Calculated properties

Task: estimate the ωB97M-V//r2SCAN+rVV10 result for the reaction Cl* + Si2H6 → H* + SiH2(SiH3)Cl on Si(100)-(2×1), with one Cl on each dimer atom (1.18 nm² cell) (remark: r2SCAN+rVV10 missed its lab check on barriers; a lower, reacted state exists).
Answer: activation barrier (from the adsorbed state) 1.53 eV

Q: What does r2SCAN+rVV10 give for the reaction O-H* + Ru(EtCp)2 → O-Ru(EtCp)* + EtCpH (Ru(EtCp)2 = bis(ethylcyclopentadienyl)ruthenium) on a-Si2N2O with mixed termination (1.7 NH2 + 3.4 OH + 3.4 NH per nm²) (lateral cell area: 1.18 nm²) (remark: this method missed its lab check on barriers; its edge-sharing tetrahedra may be unusually reactive; one patch of a glass that a learned potential made; the slab has a lower form)?
A: The activation barrier (from the adsorbed state) is 2.14 eV and the transition-state energy (relative to the separated reactants) is 1.17 eV.

Q: What does ωB97M-V//r2SCAN+rVV10 with a CCSD(T) cluster correction give for the reaction SiH3(g) + H* → SiH4(g) (abstraction by a radical) at a surface Si atom on H-passivated 4H-SiC(11-20) (1.07 nm² slab cell) (remark: r2SCAN+rVV10 missed its lab check on barriers; a barrierless path may exist)?
A: The activation barrier (from the adsorbed state) is 0.40 eV, the transition-state energy (relative to the separated reactants) is 0.21 eV, the reverse barrier (from the adsorbed products) is 0.47 eV and the overall barrier (largest rise from any state to a later one, desorption included) is 0.40 eV.

Q: What does ωB97M-V//r2SCAN+rVV10 give for the reaction O-SiH2(NHtBu)* + H2O → O-SiH2(OH)* + tBuNH2 (co-reactant's ligand exchange; following O-H* + SiH2(NHtBu)2 → O-SiH2(NHtBu)* + tBuNH2; the grafted Si is bonded to one O of the surface) on amorphous InGaZnO4 with 6.9 OH/nm² (1.16 nm² slab cell) (remark: r2SCAN+rVV10 missed its lab check on barriers; one patch of a glass that a learned potential made)?
A: The activation barrier (from the adsorbed state) is 0.57 eV, the transition-state energy (relative to the separated reactants) is -0.07 eV, the reverse barrier (from the adsorbed products) is 0.93 eV and the overall barrier (largest rise from any state to a later one, desorption included) is 0.63 eV.

Q: What does optB88-vdW//r2SCAN+rVV10 give for the reaction MoCl5 → MoCl4* + Cl* at a full inhibitor layer of aniline (bound by aniline + OH* → C6H6N* + H2O; 4.2 per nm²) on amorphous HfO2 with 6.7 OH/nm² (lateral cell area: 1.19 nm²) (remark: not checked against measurements; an unconfirmed saddle; one patch of a glass that a learned potential made; the adsorbed precursor is ionized, so this holds only at about one per cell)?
A: The activation barrier (from the adsorbed state) is 1.94 eV.

Task: estimate the RPBE//r2SCAN+rVV10 result for the etch step *Ga + *AsH + HF(g) + HF(g) → *Ga-F + *AsH-H + HF(g) (HF splitting its H-F bond over Ga and AsH, with a second HF as the proton's relay) on GaAs(110), with one OH on each top Ga and one H on each top As (lateral cell area of 1.35 nm²) (remark: not checked against measurements; the surface is metastable, as it has a lower form).
Answer: activation barrier (from the adsorbed state) 2.35 eV, transition-state energy (relative to the separated reactants) 1.30 eV and reverse barrier (from an intermediate) 0.64 eV

Task: estimate the HSE06-D3(BJ)//r2SCAN+rVV10 result for the reaction O-H* + Hf(OMe)4 → O-Hf(OMe)3* + MeOH (first ligand exchange) on hydroxylated α-Al2O3(0001), with 15.3 bridging OH per nm² (1.37 nm² cell) (remark: r2SCAN+rVV10 missed its lab check on barriers).
Answer: activation barrier (from the adsorbed state) 0.32 eV, transition-state energy (relative to the separated reactants) -1.70 eV, reverse barrier (from the adsorbed products) 0.64 eV and overall barrier (largest rise from any state to a later one, desorption included) 0.64 eV

Task: estimate the HSE06-D3(BJ)//r2SCAN+rVV10 result for the etch step (*O)3Si(OH) + SF4(g) → (*O)3SiF + SF3(OH)(g) (SF4 replacing OH) on amorphous SiO2 with an OH coverage of 4.1 nm⁻² (initial d(Si–O) = 1.59, 1.61, 1.64, 1.65 Å at one Si site, 1.45 nm² supercell) (remark: r2SCAN+rVV10 missed its lab check on barriers; one patch of a glass that a learned potential made; one site of one small amorphous model; the surface is metastable, as it has a lower form).
Answer: activation barrier (from the adsorbed state) 1.32 eV, transition-state energy (relative to the separated reactants) 0.87 eV and reverse barrier (from the adsorbed products) 1.45 eV

Q: What does optB88-vdW//r2SCAN+rVV10 give for the reaction Ru(C6H6)(chd) → C12H13Ru* + H* (by C-H scission; Ru(C6H6)(chd) = (benzene)(1,3-cyclohexadiene)ruthenium) on clean Mo(110) (lateral cell area: 1.12 nm²) (remark: r2SCAN+rVV10 missed its lab check on barriers; crowded by its periodic images; the adsorbed molecule has a nearly broken bond)?
A: The activation barrier (from the adsorbed state) is 1.67 eV.

Task: estimate the HSE06-D3(BJ)//r2SCAN+rVV10 result for the reaction PH2* → PH* + H* (decomposition of an adsorbed fragment; the group's H moves to a surface Ge atom that is two bonds from its site, and its P atom bonds to a surface Ge atom that is two bonds from its site) at the two atoms of one dimer (Ge-PH2 and Ge-H) on otherwise clean Si(001)-(2×1) with a Ge top layer (2.36 nm² slab cell) (remark: r2SCAN+rVV10 missed its lab check on barriers; a spin crossing wasn't calculated; a state with two lone dangling bonds may have a lower, spin-polarized form).
Answer: activation barrier 1.31 eV and reverse barrier 0.83 eV

Task: estimate the rev-vdW-DF2//r2SCAN+rVV10 result for the reaction N-H* + MoO2Cl2 → N-MoOCl2(OH)* on TiN(111) surface with 1 ML of NH at the lattice positions of the next N layer (lateral cell area: 0.93 nm²) (remark: r2SCAN+rVV10 missed its lab check on barriers; crowded by its periodic images; the adsorbed molecule is an ion).
Answer: activation barrier (from the adsorbed state) 0.83 eV

Q: What does rev-vdW-DF2//r2SCAN+rVV10 give for the reaction O-H* + Ru(EtCp)2 → O-Ru(EtCp)* + EtCpH (Ru(EtCp)2 = bis(ethylcyclopentadienyl)ruthenium) on wz-CoO(0001) with 5.7 bridging OH nm⁻², as a model of the native oxide on cobalt (lateral cell area: 1.40 nm²) (remark: r2SCAN+rVV10 missed its lab check on barriers; this method nearly closes the oxide's gap)?
A: The activation barrier (from the adsorbed state) is 1.83 eV and the transition-state energy (relative to the separated reactants) is 1.04 eV.